ScYAl2N4 in R3m, at the lattice parameters of ScInAl2N4 / GGA-PBEsol / average nearest-neighbour interatomic distance 2.134 Å / average Y-site bond length (6 nearest neighbors) 2.297 Å